Calculated properties

Compound  Space group  Case  Theory  Remark  Result
MoGeSi  I4mm  +1% isotropic strain within the (001) plane  RPBE  doubtful  electronic density of states near the Fermi level (within about 0.2 eV) 0.124 states/eV per atom
ordered Sn0.5Ge0.5  R3m  -  r2SCAN  -  electronic density of states near the Fermi level (within about 0.2 eV) 0.131 states/eV per atom
copper monoselenide (CuSe)  F-43m  cell parameters taken from CuS  r2SCAN  -  electronic density of states near the Fermi level (within about 0.2 eV) 0.634 states/eV per atom; ⟨vF⟩ 6.458 10⁵ m/s; elastic stiffness c11 147.7 GPa; elastic stiffness c12 156.4 GPa; elastic stiffness c44 1.88 GPa
ordered Zr0.5Ti0.5N  R-3m  at p = 20 GPa  PBEsol  -  electronic density of states near the Fermi level (within about 0.2 eV) 0.365 states/eV per atom
VCo2Ge  Fm-3m  -  PBE  -  electronic density of states near the Fermi level (within about 0.2 eV) 0.899 states/eV per atom; ⟨vF⟩ 1.808 10⁵ m/s; spin polarisation in the vicinity of the Fermi level 66.05 %; largest local spin magnetic moment μ_spin 1.059 μ_B
rock-salt vanadium mononitride  -  -  PBE  -  electronic density of states near the Fermi level (within about 0.2 eV) 0.868 states/eV per atom; ⟨vF⟩ 4.288 10⁵ m/s; energy relative to the WC-type phase 195.0 meV/atom
TaPbS3Te  P3m1  at p = 0.5 GPa  r²SCAN+D3(BJ)  -  electronic density of states near the Fermi level (within about 0.2 eV) 0.496 states/eV per atom
AlAg  R-3m  -  AM05  -  electronic density of states near the Fermi level (within about 0.2 eV) 0.309 states/eV per atom; ⟨vF⟩ 10.24 10⁵ m/s
Pt2BeGe  Fm-3m  -  r2SCAN  -  electronic density of states near the Fermi level (within about 0.2 eV) 0.446 states/eV per atom; ⟨vF⟩ 6.935 10⁵ m/s
Zn3P2  Pn-3m  at 4 GPa  PW91  -  electronic density of states near the Fermi level (within about 0.2 eV) 0.117 states/eV per atom
TiVCSn  P3m1  at p = 12 GPa  PBE  -  electronic density of states near the Fermi level (within about 0.2 eV) 0.830 states/eV per atom; spin polarisation in the vicinity of the Fermi level 12.95 %; largest local spin magnetic moment μ_spin 0.417 μ_B
LiRu3Si2  P6/mmm  cell parameters taken from YRu3Si2  PW91  -  electronic density of states near the Fermi level (within about 0.2 eV) 0.919 states/eV per atom; spin polarisation in the vicinity of the Fermi level -11.04 %; largest local spin magnetic moment μ_spin 0.504 μ_B
dimolybdenum nitride (Mo2N)  I41/amd  uniaxially strained by +2% along [001]  PBE  -  electronic density of states near the Fermi level (within about 0.2 eV) 0.664 states/eV per atom
TaV2MoO6  R3  -  MS2  doubtful  electronic density of states near the Fermi level (within about 0.2 eV) 0.353 states/eV per atom; spin polarisation in the vicinity of the Fermi level 94.75 %; largest local spin magnetic moment μ_spin 1.762 μ_B
Pb2HgSn2Te5  P4mm  at p = 1 GPa  r²SCAN+rVV10  -  electronic density of states near the Fermi level (within about 0.2 eV) 0.267 states/eV per atom
Sr2ZrRuO6  C2/m  +2% uniaxial strain along [100]  PBEsol  -  electronic density of states near the Fermi level (within about 0.2 eV) 0.278 states/eV per atom; spin polarisation in the vicinity of the Fermi level -95.24 %; largest local spin magnetic moment μ_spin 1.339 μ_B
NdZn2Si2  I4/mmm  at 8 GPa  PBEsol  -  electronic density of states near the Fermi level (within about 0.2 eV) 1.411 states/eV per atom; spin polarisation in the vicinity of the Fermi level 69.82 %; largest local spin magnetic moment μ_spin 3.067 μ_B
ordered W0.25Mo0.75N  P2/m  -1.2% isotropic strain within the (010) plane  r2SCAN  -  electronic density of states near the Fermi level (within about 0.2 eV) 0.416 states/eV per atom; energy relative to the unstrained structure 6.973 meV/atom; average of the two in-plane principal stresses (tension taken as positive) -9.624 GPa
ordered HfSi0.5Ge0.5  Pmmm  -  PBE  -  electronic density of states near the Fermi level (within about 0.2 eV) 0.445 states/eV per atom
FeCoB  Ima2  -3% isotropic strain within the (001) plane  PBE  -  electronic density of states near the Fermi level (within about 0.2 eV) 0.708 states/eV per atom; spin polarisation in the vicinity of the Fermi level -18.85 %; largest local spin magnetic moment μ_spin 2.017 μ_B; average of the two in-plane principal stresses (tension taken as positive) -13.94 GPa
HfMoP2  Imm2  -  SCAN  -  electronic density of states near the Fermi level (within about 0.2 eV) 0.166 states/eV per atom; ⟨vF⟩ 3.120 10⁵ m/s
iridium dioxide (IrO2)  Fm-3m  cell parameters taken from HfO2  revPBE  -  electronic density of states near the Fermi level (within about 0.2 eV) 0.471 states/eV per atom; ⟨vF⟩ 4.656 10⁵ m/s; largest local spin magnetic moment μ_spin 0.000 μ_B
TaReMo2P4  Pmm2  -  PBE  -  electronic density of states near the Fermi level (within about 0.2 eV) 0.375 states/eV per atom
antimony sulfobromide (SbSBr)  -  two-dimensional structure, cell parameters taken from NiSBr  rev-vdW-DF2  -  electronic density of states near the Fermi level (within about 0.2 eV) 0.439 states/eV per atom
AuSn2Sb2  Aea2  +2% biaxial strain in the (001) plane  r2SCAN  doubtful: it relaxed to a cell whose proportions differ from the given one's by over 8%  electronic density of states near the Fermi level (within about 0.2 eV) 0.427 states/eV per atom; average of the two in-plane principal stresses (tension taken as positive) 2.170 GPa
Mn2CO  R-3m  -  PBE  -  electronic density of states near the Fermi level (within about 0.2 eV) 0.373 states/eV per atom; ⟨vF⟩ 3.720 10⁵ m/s; spin polarisation in the vicinity of the Fermi level -30.80 %; largest local spin magnetic moment μ_spin 2.948 μ_B
AuGaSSe  -  two-dimensional structure  PBE  -  electronic density of states near the Fermi level (within about 0.2 eV) 0.586 states/eV per atom
ScB3N4  Imm2  on the lattice of AlB3N4  optB88-vdW  -  electronic density of states near the Fermi level (within about 0.2 eV) 0.125 states/eV per atom
Pt4Ni2Ge2Si  Amm2  -3% isotropic strain within the (001) plane  rSCAN  -  electronic density of states near the Fermi level (within about 0.2 eV) 0.214 states/eV per atom
bismuth antimonate (BiSbO4)  P-4m2  -  PBEsol  -  electronic density of states near the Fermi level (within about 0.2 eV) 0.266 states/eV per atom
VSnTiSe6  P3m1  -  PBE  -  electronic density of states near the Fermi level (within about 0.2 eV) 0.384 states/eV per atom; spin polarisation in the vicinity of the Fermi level 48.41 %; largest local spin magnetic moment μ_spin 1.733 μ_B
CoPtGeSi  Pm  -  WC  -  electronic density of states near the Fermi level (within about 0.2 eV) 0.240 states/eV per atom